Simulation summary

ZnLaGe$_2$ (Cmcm, No. 63) / SevenNet-l3i5 (machine-learned potential) / arithmetic mean of the Voigt and Reuss shear moduli 15.40 GPa / polycrystalline Young's modulus (Hill) 43.18 GPa / Poisson's ratio (Voigt–Reuss–Hill average) 0.402 / longitudinal sound speed in the polycrystalline material 3.736 km/s / polycrystalline shear wave velocity 1.515 km/s / θ$_D$ from elastic constants 183.3 K
Ga$_3$Co$_6$Fe (P2$_1$/m, No. 11) / SevenNet-l3i5 (machine-learned potential) / arithmetic mean of the Voigt and Reuss shear moduli 57.01 GPa / polycrystalline Young's modulus (Hill) 155.1 GPa / Poisson's ratio (Voigt–Reuss–Hill average) 0.360 / longitudinal sound speed in the polycrystalline material 5.474 km/s / polycrystalline shear wave velocity 2.558 km/s / θ$_D$ from elastic constants 376.7 K
Cu$_2$KRbH$_4$ (F$\bar{4}$3m, No. 216) / HSE06 hybrid DFT (remark: doubtful: the cell's symmetry or starting geometry may have kept it from a lower structure) / arithmetic mean of the Voigt and Reuss shear moduli 21.34 GPa / polycrystalline Young's modulus (Hill) 53.69 GPa
MnNi2Al3 (P4/mmm) / MACE-MPA-0 (machine-learned potential) / arithmetic mean of the Voigt and Reuss shear moduli 60.12 GPa / polycrystalline Young's modulus (Hill) 156.3 GPa / stiffness matrix element C11 214.0 GPa / stiffness matrix element C12 101.0 GPa / stiffness matrix element C13 120.6 GPa / stiffness matrix element C33 123.3 GPa
OsRu$_2$P$_{12}$ (P1, No. 1) / GGA-PBEsol / arithmetic mean of the Voigt and Reuss shear moduli 112.4 GPa / polycrystalline Young's modulus (Hill) 275.6 GPa / ω$_{max}$(Γ) of the simulation cell 529.0 cm-1 / median optical transition energy 3.957 eV / E$_{mix}$ (ref. OsP$_4$ and RuP$_4$, both P$\bar{1}$) 0.590 meV atom⁻¹ / Poisson's ratio (Voigt–Reuss–Hill average) 0.226
GaZn$_8$Ni$_6$ (R$\bar{3}$, No. 148) / PET-OMat-S (machine-learned potential) / arithmetic mean of the Voigt and Reuss shear moduli 40.15 GPa / polycrystalline Young's modulus (Hill) 107.4 GPa / stiffness matrix element C11 170.1 GPa / stiffness matrix element C12 92.50 GPa / stiffness matrix element C13 62.75 GPa / stiffness matrix element C33 214.5 GPa
TaCu5 (P4/mmm) / EAM (force field) / arithmetic mean of the Voigt and Reuss shear moduli 39.67 GPa / polycrystalline Young's modulus (Hill) 107.6 GPa / stiffness matrix element C11 172.3 GPa / stiffness matrix element C12 65.89 GPa / stiffness matrix element C13 125.0 GPa / stiffness matrix element C33 201.5 GPa
TlKTe$_2$ (I4/mcm, No. 140) / r2SCAN meta-GGA / arithmetic mean of the Voigt and Reuss shear moduli 10.33 GPa / polycrystalline Young's modulus (Hill) 26.02 GPa / stiffness matrix element C11 30.31 GPa / stiffness matrix element C12 12.32 GPa / stiffness matrix element C13 7.63 GPa / stiffness matrix element C33 47.96 GPa
BiRh$_6$Mg$_5$ (Cmmm, No. 65) / PET-OMAD-S (machine-learned potential) / arithmetic mean of the Voigt and Reuss shear moduli 68.71 GPa / polycrystalline Young's modulus (Hill) 174.8 GPa / Poisson's ratio (Voigt–Reuss–Hill average) 0.272 / longitudinal sound speed in the polycrystalline material 5.044 km/s / polycrystalline shear wave velocity 2.822 km/s / θ$_D$ from elastic constants 377.5 K
In$_2$ZnSe$_2$S$_2$ (Cmm2, No. 35) / PET-OMat-S (machine-learned potential) / arithmetic mean of the Voigt and Reuss shear moduli 20.12 GPa / polycrystalline Young's modulus (Hill) 51.15 GPa / ω$_{max}$(Γ) of the simulation cell 294.8 cm-1 / E$_{mix}$ (ref. ZnIn$_2$Se$_4$ and ZnIn$_2$S$_4$, both P$\bar{4}$2m) 2.122 meV atom⁻¹ / Poisson's ratio (Voigt–Reuss–Hill average) 0.271 / longitudinal sound speed in the polycrystalline material 3.722 km/s
BiSn$_2$Pd$_9$ (P4/mmm, No. 123) / PET-OMAD-S (machine-learned potential) / arithmetic mean of the Voigt and Reuss shear moduli 52.49 GPa / polycrystalline Young's modulus (Hill) 141.4 GPa / stiffness matrix element C11 214.6 GPa / stiffness matrix element C12 125.1 GPa / stiffness matrix element C13 124.0 GPa / stiffness matrix element C33 209.3 GPa
Mo$_2$Ta$_5$ (C2/m, No. 12) / EAM (force field) / arithmetic mean of the Voigt and Reuss shear moduli 79.40 GPa / polycrystalline Young's modulus (Hill) 211.2 GPa / Poisson's ratio (Voigt–Reuss–Hill average) 0.330 / longitudinal sound speed in the polycrystalline material 4.558 km/s / polycrystalline shear wave velocity 2.296 km/s / θ$_D$ from elastic constants 296.5 K
AuPd$_2$Fe (P4/mmm, No. 123) / EAM (force field) / arithmetic mean of the Voigt and Reuss shear moduli 44.45 GPa / polycrystalline Young's modulus (Hill) 122.8 GPa / stiffness matrix element C11 250.8 GPa / stiffness matrix element C12 127.4 GPa / stiffness matrix element C13 159.6 GPa / stiffness matrix element C33 180.3 GPa
ZnSc$_2$Mg (P4/mmm, No. 123) / PET-OMAD-S (machine-learned potential) / arithmetic mean of the Voigt and Reuss shear moduli 30.89 GPa / polycrystalline Young's modulus (Hill) 78.33 GPa / stiffness matrix element C11 86.07 GPa / stiffness matrix element C12 44.38 GPa / stiffness matrix element C13 48.28 GPa / stiffness matrix element C33 60.29 GPa
PdRbCsH$_4$ (I$\bar{4}$m2, No. 119) / HISS / arithmetic mean of the Voigt and Reuss shear moduli 5.67 GPa / polycrystalline Young's modulus (Hill) 14.88 GPa / ω$_{max}$(Γ) of the simulation cell 1897 cm-1 / E$_{mix}$ (ref. Rb$_2$PdH$_4$ and Cs$_2$PdH$_4$, both I4/mmm) 6.451 meV atom⁻¹ / Poisson's ratio (Voigt–Reuss–Hill average) 0.312 / longitudinal sound speed in the polycrystalline material 2.489 km/s
Zn$_4$Mg$_5$ (I4/mmm, No. 139) / PET-MAD-S 1.6 (machine-learned potential) / arithmetic mean of the Voigt and Reuss shear moduli 16.94 GPa / polycrystalline Young's modulus (Hill) 45.77 GPa / stiffness matrix element C11 86.71 GPa / stiffness matrix element C12 30.29 GPa / stiffness matrix element C13 37.52 GPa / stiffness matrix element C33 76.17 GPa
BiIrSb (P2$_1$/c, No. 14) / PET-OMat-S (machine-learned potential) / arithmetic mean of the Voigt and Reuss shear moduli 48.89 GPa / polycrystalline Young's modulus (Hill) 126.6 GPa / Poisson's ratio (Voigt–Reuss–Hill average) 0.294 / longitudinal sound speed in the polycrystalline material 3.749 km/s / polycrystalline shear wave velocity 2.024 km/s / θ$_D$ from elastic constants 232.3 K
Pb$_5$GeSe$_6$ (P$\bar{6}$2m, No. 189) / PET-OMat-S (machine-learned potential) / arithmetic mean of the Voigt and Reuss shear moduli 16.01 GPa / polycrystalline Young's modulus (Hill) 42.94 GPa / ω$_{max}$(Γ) of the simulation cell 154.3 cm-1 / Poisson's ratio (Voigt–Reuss–Hill average) 0.341 / longitudinal sound speed in the polycrystalline material 2.961 km/s / polycrystalline shear wave velocity 1.455 km/s
Cs2TlCl5 (I4mm) / PET-OMAD-S+D3(BJ) (machine-learned potential) / arithmetic mean of the Voigt and Reuss shear moduli 4.22 GPa / polycrystalline Young's modulus (Hill) 11.51 GPa / stiffness matrix element C11 19.08 GPa / stiffness matrix element C12 10.21 GPa / stiffness matrix element C13 12.65 GPa / stiffness matrix element C33 19.38 GPa
ZnHgS$_2$ (Pmn2$_1$, No. 31) / Stillinger-Weber (force field) / arithmetic mean of the Voigt and Reuss shear moduli 23.03 GPa / polycrystalline Young's modulus (Hill) 62.61 GPa / Poisson's ratio (Voigt–Reuss–Hill average) 0.359 / longitudinal sound speed in the polycrystalline material 4.133 km/s / polycrystalline shear wave velocity 1.938 km/s / θ$_D$ from elastic constants 230.6 K
K$_6$O$_2$Se (P$\bar{3}$1m, No. 162) / GGA-PBEsol / arithmetic mean of the Voigt and Reuss shear moduli 7.19 GPa / polycrystalline Young's modulus (Hill) 18.84 GPa / stiffness matrix element C11 27.41 GPa / stiffness matrix element C12 13.51 GPa / stiffness matrix element C13 11.87 GPa
In$_2$K$_2$I$_5$Br (P1, No. 1) / PET-OMAD-S+D3(BJ) (machine-learned potential) / arithmetic mean of the Voigt and Reuss shear moduli 4.36 GPa / polycrystalline Young's modulus (Hill) 12.05 GPa / ω$_{max}$(Γ) of the simulation cell 143.8 cm-1 / E$_{mix}$ (ref. KInI$_3$ and KInBr$_3$, both R3) 2.731 meV atom⁻¹ / Poisson's ratio (Voigt–Reuss–Hill average) 0.381 / longitudinal sound speed in the polycrystalline material 2.263 km/s
HgGaTeI (P3m1) / PET-OMat-S+D3(BJ) (machine-learned potential) / arithmetic mean of the Voigt and Reuss shear moduli 11.91 GPa / polycrystalline Young's modulus (Hill) 30.07 GPa / stiffness matrix element C11 48.21 GPa / stiffness matrix element C12 13.38 GPa / stiffness matrix element C13 10.57 GPa / stiffness matrix element C33 30.08 GPa
BiAuSrSe$_3$ (P2$_1$/m, No. 11) / GGA-PBEsol / arithmetic mean of the Voigt and Reuss shear moduli 19.26 GPa / polycrystalline Young's modulus (Hill) 50.85 GPa / Poisson's ratio (Voigt–Reuss–Hill average) 0.320 / longitudinal sound speed in the polycrystalline material 3.022 km/s / polycrystalline shear wave velocity 1.555 km/s / θ$_D$ from elastic constants 176.4 K
ZrRuIn (Cmcm) / PET-OMat-S (machine-learned potential) / arithmetic mean of the Voigt and Reuss shear moduli 47.31 GPa / polycrystalline Young's modulus (Hill) 123.2 GPa / Poisson's ratio (Voigt–Reuss–Hill average) 0.302 / longitudinal sound speed in the polycrystalline material 4.348 km/s / polycrystalline shear wave velocity 2.317 km/s / θ$_D$ from elastic constants 287.4 K
Sn$_2$CdPbSe$_4$ (Pmmm, No. 47) / r2SCAN meta-GGA / arithmetic mean of the Voigt and Reuss shear moduli 27.68 GPa / polycrystalline Young's modulus (Hill) 71.24 GPa / Poisson's ratio (Voigt–Reuss–Hill average) 0.287 / longitudinal sound speed in the polycrystalline material 3.696 km/s / polycrystalline shear wave velocity 2.020 km/s / θ$_D$ from elastic constants 224.4 K
Zn$_5$CdSe$_4$Te$_2$ (P31m, No. 157) / r2SCAN meta-GGA / arithmetic mean of the Voigt and Reuss shear moduli 25.43 GPa / polycrystalline Young's modulus (Hill) 66.45 GPa / stiffness matrix element C11 93.26 GPa / stiffness matrix element C12 43.29 GPa / stiffness matrix element C13 32.77 GPa / stiffness matrix element C33 111.3 GPa
Mo$_3$S$_2$Se$_3$Te (Cm, No. 8) / PET-OMAD-S+D3(BJ) (machine-learned potential) / arithmetic mean of the Voigt and Reuss shear moduli 48.12 GPa / polycrystalline Young's modulus (Hill) 118.3 GPa / Poisson's ratio (Voigt–Reuss–Hill average) 0.230
Ga$_2$Ni$_3$Ba (P$\bar{1}$, No. 2) / SevenNet-l3i5 (machine-learned potential) (remark: doubtful) / arithmetic mean of the Voigt and Reuss shear moduli 17.19 GPa / polycrystalline Young's modulus (Hill) 45.83 GPa / Poisson's ratio (Voigt–Reuss–Hill average) 0.333 / longitudinal sound speed in the polycrystalline material 3.240 km/s / polycrystalline shear wave velocity 1.622 km/s / θ$_D$ from elastic constants 202.4 K
Hf3Zr2SSe9 (Cm) / PET-OMat-S+D3(BJ) (machine-learned potential) / arithmetic mean of the Voigt and Reuss shear moduli 28.31 GPa / polycrystalline Young's modulus (Hill) 68.70 GPa / Poisson's ratio (Voigt–Reuss–Hill average) 0.213
MgAl2HfO6 (R3) / MACE-MPA-0 (machine-learned potential) / arithmetic mean of the Voigt and Reuss shear moduli 93.03 GPa / polycrystalline Young's modulus (Hill) 235.6 GPa / stiffness matrix element C11 337.1 GPa / stiffness matrix element C12 139.7 GPa / stiffness matrix element C13 82.04 GPa / stiffness matrix element C33 259.1 GPa
ZnHgMgS$_3$ (Imm2, No. 44) / GGA-PBEsol / arithmetic mean of the Voigt and Reuss shear moduli 20.68 GPa / polycrystalline Young's modulus (Hill) 56.08 GPa / Poisson's ratio (Voigt–Reuss–Hill average) 0.356 / longitudinal sound speed in the polycrystalline material 4.389 km/s / polycrystalline shear wave velocity 2.078 km/s